DFT results

Compound & Case & Theory & Remark & Adsorption energy before reaction (negative if bound) [eV] & Reaction energy from the separated reactants to the product [eV] & Reaction energy ΔE = E(product) − E(separated reactants), most favorable site found [eV] \\
\hline
silanol-terminated alpha-cristobalite SiO2 (101) surface, 4.9 OH nm⁻², all single silanols & etch step (*O)3SiF + HF(g) → (*O)2SiF2 + *OH (HF breaking the Si-O back bond), simulation cell with a 1.63 nm² cross-section parallel to the surface & HSE06-D3(BJ)//r²SCAN+rVV10 & not checked against measurements & -0.62 & 0.22 & -0.32 \\